With DFT-HSE06, we obtain for C_Pb in rock-salt lead selenide a shortest C–Se bond length, q = +2 of 1.85 Å, a C dopant offset from the lattice site at q = +2 of 1.44 Å, a shortest C–Se bond length, q = +1 of 1.89 Å and a C dopant offset from the lattice site at q = +1 of 1.26 Å.